Calculated properties

Within DFT-r2SCAN, tetragonal barium gold gallium germanide (Ba2Au4Ga3Ge) in P-4m2 is found to have a ħω_p of 4.08 eV, an RMS Fermi velocity of 5.15 ×10⁵ m/s, an interconnect figure of merit ρλ of 16.9 ×10⁻¹⁶ Ω m², a smallest intraband plasma frequency of 2.62 eV, a largest principal plasma frequency of 4.65 eV and an electrical resistivity times electron mean free path (ρ·λ) for transport along the best axis of 12.7 ×10⁻¹⁶ Ω m².
NbWMo in C2/m was studied in DFT-r2SCAN, where its ħω_p equals 7.12 eV, its RMS Fermi velocity equals 8.33 ×10⁵ m/s, its interconnect figure of merit ρλ equals 8.44 ×10⁻¹⁶ Ω m², its smallest intraband plasma frequency equals 7.03 eV, its largest principal plasma frequency equals 7.26 eV and its electrical resistivity times electron mean free path (ρ·λ) for transport along the best axis equals 8.29 ×10⁻¹⁶ Ω m².
rhombohedral ordered FrMg0.5Zn1.5F6 in R-3m was studied in DFT-r2SCAN, where its ħω_p equals 1.25 eV, its RMS Fermi velocity equals 1.82 ×10⁵ m/s, its interconnect figure of merit ρλ equals 61.9 ×10⁻¹⁶ Ω m², its smallest intraband plasma frequency equals 0.81 eV, its largest principal plasma frequency equals 1.42 eV and its electrical resistivity times electron mean free path (ρ·λ) for transport along the best axis equals 49.5 ×10⁻¹⁶ Ω m².
monoclinic zirconium copper phosphide (Zr2Cu2P3) in C2/m was studied in DFT-r2SCAN, where its ħω_p equals 2.39 eV, its RMS Fermi velocity equals 3.30 ×10⁵ m/s, its interconnect figure of merit ρλ equals 31.4 ×10⁻¹⁶ Ω m², its smallest intraband plasma frequency equals 2.18 eV, its largest principal plasma frequency equals 2.50 eV and its electrical resistivity times electron mean free path (ρ·λ) for transport along the best axis equals 26.4 ×10⁻¹⁶ Ω m².
Within DFT-r2SCAN, tetragonal barium copper indium sulfide (BaCu2InS4) in I-42m is found to have a ħω_p of 1.72 eV, an RMS Fermi velocity of 2.76 ×10⁵ m/s, an interconnect figure of merit ρλ of 49.9 ×10⁻¹⁶ Ω m², a smallest intraband plasma frequency of 1.05 eV, a largest principal plasma frequency of 1.98 eV and an electrical resistivity times electron mean free path (ρ·λ) for transport along the best axis of 39.7 ×10⁻¹⁶ Ω m².
LaPt2Zn4 in P42/mnm was studied in DFT-r2SCAN, where its ħω_p equals 4.60 eV, its RMS Fermi velocity equals 5.92 ×10⁵ m/s, its interconnect figure of merit ρλ equals 14.8 ×10⁻¹⁶ Ω m², its smallest intraband plasma frequency equals 4.23 eV, its largest principal plasma frequency equals 5.26 eV and its electrical resistivity times electron mean free path (ρ·λ) for transport along the best axis equals 11.8 ×10⁻¹⁶ Ω m².
monoclinic thallium barium bismuth oxide (TlBa4Bi3O12) in C2/m was studied in DFT-r2SCAN, where its ħω_p equals 1.68 eV, its RMS Fermi velocity equals 4.58 ×10⁵ m/s, its interconnect figure of merit ρλ equals 90.1 ×10⁻¹⁶ Ω m², its smallest intraband plasma frequency equals 1.58 eV, its largest principal plasma frequency equals 1.80 eV and its electrical resistivity times electron mean free path (ρ·λ) for transport along the best axis equals 67.8 ×10⁻¹⁶ Ω m².
tetragonal barium rhodium silicide (BaRh2Si2) in I4/mmm was studied in DFT-r2SCAN, where its ħω_p equals 3.35 eV, its RMS Fermi velocity equals 6.29 ×10⁵ m/s, its interconnect figure of merit ρλ equals 28.7 ×10⁻¹⁶ Ω m², its smallest intraband plasma frequency equals 2.96 eV, its largest principal plasma frequency equals 4.03 eV and its electrical resistivity times electron mean free path (ρ·λ) for transport along the best axis equals 22.9 ×10⁻¹⁶ Ω m².
ScRuRhGe in F-43m was studied in DFT-r2SCAN, where its ħω_p equals 1.81 eV, its RMS Fermi velocity equals 4.02 ×10⁵ m/s and its interconnect figure of merit ρλ equals 71.8 ×10⁻¹⁶ Ω m².
Within DFT-r2SCAN, tetragonal intermetallic YIn2Sn in I-4m2 is found to have a ħω_p of 5.41 eV, an RMS Fermi velocity of 8.15 ×10⁵ m/s, an interconnect figure of merit ρλ of 14.7 ×10⁻¹⁶ Ω m², a smallest intraband plasma frequency of 5.08 eV, a largest principal plasma frequency of 5.56 eV and an electrical resistivity times electron mean free path (ρ·λ) for transport along the best axis of 14.2 ×10⁻¹⁶ Ω m².
tetragonal strontium rhodium nitride (SrRhN) in P42/mmc was studied in DFT-r2SCAN, where its ħω_p equals 5.19 eV, its RMS Fermi velocity equals 7.25 ×10⁵ m/s, its interconnect figure of merit ρλ equals 13.6 ×10⁻¹⁶ Ω m², its smallest intraband plasma frequency equals 1.84 eV, its largest principal plasma frequency equals 6.22 eV and its electrical resistivity times electron mean free path (ρ·λ) for transport along the best axis equals 9.58 ×10⁻¹⁶ Ω m².
orthorhombic nickel silicide (Ni2Si) in Pnma was studied in DFT-r2SCAN, where its ħω_p equals 4.38 eV, its RMS Fermi velocity equals 3.97 ×10⁵ m/s, its interconnect figure of merit ρλ equals 11.6 ×10⁻¹⁶ Ω m², its smallest intraband plasma frequency equals 4.16 eV, its largest principal plasma frequency equals 4.50 eV and its electrical resistivity times electron mean free path (ρ·λ) for transport along the best axis equals 10.5 ×10⁻¹⁶ Ω m². Measurements on it find a plasma energy of 2.4 eV (optical).